Simulation summary

At the r²SCAN level, an isolated sheet of CdSn3O4 (cadmium tin oxide) (constrained to the MgSn3O4 lattice) shows a theoretical smallest valence-to-conduction band gap at the same k-point of 1.543 eV.